First-principles data

Q: What does r²SCAN give for Ga2SnTe4 (C2/m)?
A: The Poisson's ratio (Voigt–Reuss–Hill average) is 0.276, the longitudinal wave speed c_L in a polycrystal is 2.497 km/s, the v_t (polycrystal) is 1.389 km/s and the θ_D^el is 142.5 K.

Q: What does RPA@r²SCAN give for NaPbIrH6 (P3m1)?
A: The enthalpy of formation is -0.1 eV/atom.